First-principles data

NaLuCu₂P₂ (P-3m1, trigonal) by r2SCAN → bare Drude plasma energy 2.36 eV, lowest principal unscreened plasma frequency 1.46 eV, lowest plasmon frequency 0.76 eV, width of the transparency window above the plasmon 0.61 eV, solar absorptivity of the opaque material 62 %, fraction of daylight transmitted by a 10-nm-thick film 25 %